Computed values

compound; case; functional; remark; result
4H-silicon carbide; complex of a Si vacancy and a S dopant on a C site (V(Si)–S(C)), 4H polytype, charge +1, spin 3/2, on the hexagonal site of Si and the quasi-cubic site of C, about Cs symmetry, nucleus: Si with 4 C at 1.85 to 1.90 Å, 1.85 Å from the atom with the most spin, mean of 2 alike; HSE; "a state with opposed spins is lower; the ground state is unsure; the isotropic part lacks core polarization"; "²⁹Si A-tensor principal component of least magnitude 10.5 MHz; ²⁹Si A-tensor principal component of second-largest magnitude 10.8 MHz; largest-magnitude principal component of A(²⁹Si) 11.1 MHz"
pristine Al(111) surface; reaction Pt(MeCp)Me3 → Pt(MeCp)Me2* + Me* (dissociative adsorption), 1.10 nm² surface cell; RPBE//r2SCAN+rVV10; "r2SCAN+rVV10 missed its lab check on barriers; a barrierless path may exist; a higher saddle may lie on the way; a lower path may exist; other bonds change too"; reverse activation energy 1.81 eV
polar orthorhombic (Pca21) Hf0.5Zr0.5O2 with Eu on 12.5% of the cation sites and compensating vacancies on 3.12% of the O sites; stress-free, one quasi-random Hf14Zr14Eu4O62 cell, lowest unconstrained path found for polarization reversal in 32 formula units; r²SCAN; not checked against measurements; activation barrier for ferroelectric switching 66.7 meV per formula unit
non-crystalline In-Zn oxide of metal composition In:Zn = 2:1; "Zn atom (bonded to 4 O; 3.97 Å from the defect) at an O vacancy holding one H (charge +1; as H on metal; the missing O was bonded to 3 In; nearest metals In at 2.0 Å, In at 2.3 Å, In at 2.4 Å, In at 3.1 Å and In at 3.2 Å)"; LAK on r2SCAN geometries; "such values missed their lab check; a learned potential made the glass; the structure isn't a minimum in HSE06"; zinc-67 quadrupolar coupling C_Q -12.1 MHz
hydroxylated α-cristobalite SiO2(101) (single silanols, 4.9 OH/nm²); band of the symmetric C-H stretch of CH3 bonded to N (6 modes per cell) at the reacting site after the step Al-O-H* + Hf(NMe2)4 → Al-O-Hf(NMe2)3* + HNMe2 (earlier: AlMe3 monomer binds at O-H and loses Me as CH4, then H2O replaces the grafted group's Me with OH, releasing CH4 (twice)), cell area 1.6 nm²; r2SCAN+rVV10; "not checked against measurements; the product may have lower forms"; IR intensity per cell from the dynamic dipole normal to the surface 160 km/mol
rutile TiO2 with 2 Ti replaced by Sc and 1 oxygen vacancy in a supercell of 24 formula units; lowest-energy configuration found, zero stress, space group P1; GGA-PBEsol; not checked against measurements; "lowest zone-centre optical mode frequency (71-atom cell, LO–TO splitting neglected) 28 cm-1; max. optical phonon freq. at Γ (71-atom cell, no NAC) 846 cm-1"
tetragonal tin monoxide; In dopant on a Sn site (In(Sn)), μi = μi(pure element) for every species; HSE; "an unsure finite-size correction; not checked against measurements"; defect formation enthalpy with the Fermi energy at midgap 0.20 eV
a free-standing (001) film of 6 cation layers cut from polar orthorhombic (Pca21) HfO2; polar axis c, with 2 H2O taken up on each face per 26 Å² cell, faces named by its polarization as cut; r2SCAN+rVV10; "not checked against measurements; the film left that phase as it relaxed, and what it became depends on the search"; "average bond length of 3-fold coordinated O at the positive polar surface 2.08 Å; mean QTAIM charge of O with 3 nearest-neighbour cations at the polarisation's positive face -1.29 e"